According to RPBE ΔSCF on r²SCAN+rVV10 geometries, a Hf atom (bonded to 4 Br, and to O and 2 Ru of the surface) of intact adsorbed HfBr4 on Ru(0001)-p(2×2)-O (θ = 1/4, hcp sites) (surface coverage 0.99 nm⁻²) (remark: not checked against measurements; partly dissociated, with a bond stretched by over 18%; a bond of the surface opens; less sure for a transition metal in a compound) has a core-level Hf 4f7/2 binding-energy shift (relative to Hf bonded to 4 Br in gaseous HfBr4, after adding the adsorbate-free surface's work function) of -2.84 eV.

According to r²SCAN ΔSCF on r²SCAN+rVV10 geometries, a surface Co atom (bonded to 7 Si, and to Cl of the adsorbate; 0.5 Å below the adsorbate-free surface's top heavy atom) beside reacted SiH3Cl (split into SiH3 (on Co and Si) and Cl (on Co and Si)) on clean CoSi₂(111) with the surface stacking sequence Si/Co/Si (surface coverage 0.91 nm⁻²) (remark: its lab check passed, but had no case like this; its calibration, in a metal, may not carry over; other products may be lower) has a core-level Co 2p3/2 binding energy (from the Fermi level, calibrated to one measured line) of 778.23 eV.

According to PBE0-D3(BJ)//ωB97X-D3(BJ), gaseous HfCp2F2 (name: bis(cyclopentadienyl)difluorohafnium) (remark: not checked against measurements; more diffuse functions might bind the anion more; the ion is at best metastable; a dipole-bound anion wouldn't show in this basis) has an adiabatic electron affinity of -0.16 eV.

At the r²SCAN ΔSCF on r²SCAN+rVV10 geometries level, a C atom (in C12H34N4Zr; bonded to 3 H and C; C-C 1.53 Å; one of 3 alike) of reacted Zr(NEtMe)4 (turned into C12H34N4Zr (with H2 from the slab, on O)) on α-cristobalite SiO₂(101) surface with 4.9 single silanol groups per nm² (surface coverage 0.61 nm⁻²) (remark: its lab check passed, but had no case like this; other products may be lower) shows a core-level C 1s binding energy (from the vacuum level of the adsorbate-free surface, calibrated to one measured line) of 291.06 eV.

According to r²SCAN, a Zn atom (bonded to 4 O at 1.90 to 2.10 Å) in amorphous In-Ga-Zn oxide (In:Ga:Zn = 5:1:3) (defect-free, quenched sample 3) (remark: such values missed their lab check; a learned potential made the glass) has a quadrupole coupling C_Q of ⁶⁷Zn of 24.4 MHz and a field-gradient asymmetry η of 0.85.

According to optB88-vdW//rev-vdW-DF2, the surface reaction CCN(ads) → CN(ads) + C(ads) on Ni-terminated δ-Ni₂Si(100) (indexed with b < a < c) (remark: not checked against measurements) has a reaction energy (each species adsorbed separately) of -0.15 eV.

According to harmonic transition-state theory on rev-vdW-DF2, the reaction TiCl2* + H* → TiCl* + HCl* on Al-terminated γ-TiAl(110) (remark: this method missed its lab check on barriers) has a log10 of the forward rate constant in s⁻¹ (200 °C, per site at unit coverages) of -12.1, a log10 of the forward rate constant in s⁻¹ (300 °C, per site at unit coverages) of -7.5, a log10 of the forward rate constant in s⁻¹ (400 °C, per site at unit coverages) of -4.2 and a log10 of the backward rate constant in s⁻¹ (300 °C, per site at unit coverages) of 12.1.

According to rev-vdW-DF2 + harmonic transition-state theory, migration of the F atom deeper into C54-type TiSi₂ at its Si-terminated (111) surface (axes a < b < c, the most weakly bound atom of an adsorbed layer of 10.3 F atoms/nm² (7 per cell), with the others left on the surface, from its most stable site on the surface to that up to 2.15 Å deep) (remark: not checked against measurements; the clean surface is partly reconstructed; the layer reconstructs the surface, and other reconstructions may be lower; a whole plane shifted sideways, so it may depend on the slab's size; the saddle leads to a state with a displaced host atom) has a log10 of the rate constant in s⁻¹ (200 °C) of -31.5, a log10 of the rate constant in s⁻¹ (300 °C) of -23.7 and a log10 of the rate constant in s⁻¹ (400 °C) of -18.2.

At the r²SCAN+rVV10 level, ZrCl₄ on am-Al₂O₃ with a surface OH concentration of 7.2×10¹⁴ cm⁻² (adsorbed as the whole molecule, 0.90 per square nanometre) (remark: one small patch, and a learned potential made the glass; the surface is metastable, as it has a lower form; a bond of the surface opens) shows a deformation energy of the surface of 1.53 eV, a deformation energy of the adsorbate of 2.44 eV, an interaction energy of the deformed adsorbate and surface of -6.60 eV, a nonlocal dispersion term of the adsorption energy of -0.57 eV, a zero-point energy change on adsorption of 0.03 eV and a highest harmonic wavenumber of the adsorbate of 364 cm-1.

According to HSE, the vacancy-vacancy pair (Vac_Ge–Vac_Si) in zinc-blende Si₀.₅Ge₀.₅ (an ordered alloy, charge -1, spin 1/2, about C1 symmetry, nucleus: Si with 4 Ge at 2.39 to 2.43 Å, 5.88 Å from the atom with the most spin) (remark: the ground state is unsure; sensitive to the k-mesh) has a net spin on the atom (in its Voronoi cell) of 0.052 electrons, a net s spin on the atom (in its PAW sphere) of 0.003 electrons, a net p spin on the atom (in its PAW sphere) of 0.018 electrons and a net d spin on the atom (in its PAW sphere) of 0.001 electrons.

At the r²SCAN-D4//ωB97X-D3(BJ) level, the gas-phase dissociative electron attachment e⁻ + HfCp2Me2 → HfCp2Me⁻ + CH3 (remark: not checked against measurements) shows a thermochemical threshold energy at 0 K of 2.52 eV.

At the r²SCAN+rVV10 level, the band of the symmetric Si-C stretch of CH3 bonded to Si (one mode per cell) at the reacting site after the step O-H* + SiMe3(NMe2) → O-SiMe3* + HNMe2 on (OH + H)/Ge(100)-(2×1) with one pair on every dimer and all pairs oriented alike along the row (in-plane cell area of 1.3 nm²) (remark: the product may have lower forms) shows a mean length of the stretching bonds of 1.863 Å, a Cartesian force constant between the bond's two atoms (along the bond) of 15.0 eV/Å² and a share of the named motion in the band of 72 %.

At the r²SCAN level, polar orthorhombic ZrO₂ (space group 29) with cation-site Ca at 6.25% and compensating O vacancies on 3.12% of the O sublattice (zero stress, single Zr₃₀Ca₂O₆₂ SQS, single domain, axis 1 ∥ long axis, axis 3 ∥ P (fluorite reference)) (remark: not checked against measurements; the polar phase is strongly distorted) shows an elastic constant C44 of 69 GPa, an elastic constant C55 of 56 GPa and an elastic constant C66 of 80 GPa.

At the harmonic transition-state theory on rev-vdW-DF2 level, the reaction cyclo[CH(SiI)CHCHCHCH]* → (Cp)* + SiI* on Si-terminated NbSi2(10-12) (remark: this method missed its lab check on barriers; a pose with a barely broken bond is lower; the barrier may be too low, as DFT didn't follow the whole path) shows a log10 of the backward rate constant in s⁻¹ (300 °C, per site at unit coverages) of 5.8.

According to HISS, Ru on Hf's site in monoclinic HfO2 in P21/c (net spin 2 μB at charge +2 and 3 μB at charge +1) (remark: the host itself traps this carrier about as well; this method missed its lab check) has a transition level above valence band (+2/+1) of 0.54 eV and a transition level below conduction band (+2/+1) of 6.04 eV.

At the rev-vdW-DF2 level, the reaction Co(CH2CHCH2)(CO)2* → Co(CO)2* + CH2CHCH2* on Co/Si-terminated CoSi(100) (remark: this method puts whole depositions too far uphill) shows a reaction energy (each species adsorbed separately) of -0.33 eV.

At the harmonic transition-state theory on RPBE//rev-vdW-DF2 level, the reaction Mo((CH3)3CN)2(N(CH3)2)* → Mo((CH3)3CN)2* + N(CH3)2* on Mo(321) shows a log10 of the forward rate constant in s⁻¹ (200 °C) of 8.7, a log10 of the forward rate constant in s⁻¹ (300 °C) of 9.6, a log10 of the forward rate constant in s⁻¹ (400 °C) of 10.2 and a log10 of the backward rate constant in s⁻¹ (300 °C, per site at unit coverages) of -4.3.

At the RPBE//rev-vdW-DF2 level, H loss from adsorbed CH₂N to give HCN* and H* on β-Mo₂N(001) with Mo/N termination shows an activation barrier from the adsorbed reactant of 0.53 eV.

According to r²SCAN+rVV10, one H2 molecule in a-Si:H with C_H = 10 at.% (simulation cell: H₁₂Si₁₀₈) (energetically preferred site in one glass model, centered 2.32 Å from the nearest atom of the unperturbed network, closest approach H–H at 2.17 Å) (remark: not checked against measurements; a learned potential made the glass) has a solution energy (from the free gas, negative if bound) of -0.07 eV and a zero-point correction to the solution energy of 0.06 eV.

According to ωB97X-D3(BJ), gaseous TaCl4(OtBu)⁺ (doublet, cation of: (tert-butoxo)tetrachlorotantalum) has a highest Hirshfeld spin population on one Cl atom of 0.50 and a Hirshfeld spin population on the tert-butoxo ligand of 0.00.

At the r²SCAN+rVV10 level, one Zr atom on free-standing monolayer 1H-WS2 with two S vacancies, one in each face and as close as they can be (remark: this method missed its lab check) shows a binding energy (at its deepest site, against the free atom, positive if bound) of 5.76 eV, an energy relative to the free atom (at the transition state for passing through) of -0.81 eV, an energy relative to bulk Zr (at its deepest site) of 0.20 eV, an energy relative to bulk Zr (at the transition state for passing through) of 5.15 eV, an energy relative to an adatom on the pristine sheet (at its deepest site) of -3.54 eV and an energy relative to an adatom on the pristine sheet (at the transition state for passing through) of 1.42 eV.

According to ωB97M-V/SMD//B3LYP-D4, the first transition state in the aqueous cleavage of the In-N bond of [In(OH)3-NH2]⁻ (a cluster model of InN in an alkali) by HF (3 further explicit waters, etchant at 1 mol/L, a path on which the metal first binds the new group; at this point: In-F forms) has a In-N Wiberg bond order (bond to the leaving group) of 0.38, an intrinsic atomic orbital charge on the central In of 1.59 e, an intrinsic atomic orbital charge on the leaving N of -0.82 e and a In-F Wiberg bond order (forming bond) of 0.09.

At the RPBE on r²SCAN+rVV10 geometries level, individual Ag atom on a free-standing 1H-WSe₂ membrane with a single-atom W vacancy (remark: the same calculation in r2SCAN+rVV10 missed its lab check) shows a binding energy (at its deepest site, against the free atom, positive if bound) of 1.82 eV, an energy relative to the free atom (at the transition state for passing through) of -1.79 eV, an energy relative to an adatom on the pristine sheet (at its deepest site) of -1.75 eV and an energy relative to an adatom on the pristine sheet (at the transition state for passing through) of -1.73 eV.

According to transition-state theory on r²SCAN-D4//PBE0-D3(BJ), the gas-phase reaction SnH3(NiPr2) → SnH3(NHiPr) + propene (remark: not checked against measurements) has a log10 of the high-pressure rate constant in s⁻¹ (200 °C) of -13.4, a log10 of the high-pressure rate constant in s⁻¹ (300 °C) of -8.7 and a log10 of the high-pressure rate constant in s⁻¹ (400 °C) of -5.4.

According to PBE0-D3(BJ) on r²SCAN+rVV10 geometries, the reaction Si-O + HF → Si-F + H-O of one molecule with one Si-O bond in porous OSG low-k dielectric (SiCOH) with Si:CH3 = 3:2 (represented by Si₂₇C₁₈O₄₅H₅₄) (one representative site, d(Si–O) = 1.62 Å, ∠Si–O–Si = 139°, attacked Si bound to 3 O + 1 C, leaving O to 2 Si) (remark: the same calculation in r2SCAN+rVV10 missed its lab check on reaction energies; the glass is a bond-switching model) has a reaction energy (from the free gas and the empty glass, negative if favourable) of -0.25 eV.

According to rev-vdW-DF2, the reaction CHNH* → CNH* + H* on Al/Co-terminated CoAl(110) has a C-H distance in the transition state (breaking bond) of 1.46 Å, a magnitude of the transition state's imaginary frequency (rigid slab) of 645 cm-1, a net Bader charge on the adsorbate in the transition state of -1.36 e and a zero-point correction to the forward barrier of -0.15 eV.

According to LAK on r²SCAN geometries, an O atom (bonded to 2 In and 1 Zn; to 3 In and 1 Zn without the defect; 3.84 Å from the defect) at interstitial H (charge -1; as a hydroxyl; nearest metals Zn at 2.4 Å, Ga at 2.9 Å, In at 2.9 Å, In at 2.9 Å and In at 3.0 Å) in amorphous In-Ga-Zn-O (In:Ga:Zn = 2:1:1) (remark: such values missed their lab check; a learned potential made the glass; it may ionize in a larger cell; metals trap two of the electrons, and in HSE06 such forms are almost never as stable as charge +1; the sign means little, as η is near 1) has a quadrupole coupling C_Q of ¹⁷O of -2.84 MHz.

According to scalar-relativistic r²SCAN, an isolated neutral He–Kr atom pair (lowest-energy spin-unrestricted solution found) has an expectation value of S² (2.2 Å apart) of 0.00, an expectation value of S² (2.4 Å apart) of 0.00, an expectation value of S² (2.6 Å apart) of 0.00, an expectation value of S² (2.8 Å apart) of 0.00 and an expectation value of S² (3 Å apart) of 0.00.

At the r²SCAN level, ZrGeSb in P4/nmm (r2SCAN structure) shows a product ρλ of resistivity and mean free path (constant mean free path, along a) of 13.8 ×10⁻¹⁶ Ω m², a product ρλ of resistivity and mean free path (constant mean free path, along c) of 61.1 ×10⁻¹⁶ Ω m² and a product ρλ of resistivity and mean free path (constant mean free path, from the conductivity's mean over directions) of 18.5 ×10⁻¹⁶ Ω m².

According to HSE06-D3(BJ)//r²SCAN+rVV10, the etch step (*Si)2(*SiH)SiH + HF(g) → (*Si)2(*SiH)SiF + H2(g) (HF replacing H) on H-terminated Si(100)-(2×1), one H per dimer atom (surface area of 1.18 nm² per cell) (remark: not checked against measurements) has an adsorption energy before reaction (negative if bound) of -0.18 eV, a reaction energy (from the separated reactants to the separated products) of -0.85 eV, a reaction energy (from the separated reactants to the adsorbed products, before desorption) of -0.91 eV and a desorption energy of the gaseous product of 0.07 eV.

At the r²SCAN ΔSCF on HSE06 geometries level, an O atom (bonded to 1 Si at 1.65 Å and 2 Hf at 2.07 to 2.27 Å; 0.1 Å into the amorphous SiO2 from the interface) in a stack of amorphous SiO₂ with an amorphous Hf₀.₅Zr₀.₅O₂ overlayer (remark: atoms' shifts narrowly missed their lab check; one small model of the interface; includes this model's interface dipole) shows a core-level O 1s binding-energy shift (relative to the mean line inside the amorphous Hf0.5Zr0.5O2) of 1.06 eV.

At the detailed balance with unit sticking on rev-vdW-DF2 level, the BH₂Cl/Ir(111) adsorption system (remark: this method missed its lab check on binding energies) shows a log10 of the desorption rate constant in s⁻¹ (200 °C) of -4.9, a log10 of the desorption rate constant in s⁻¹ (300 °C) of -1.1 and a log10 of the desorption rate constant in s⁻¹ (400 °C) of 1.5.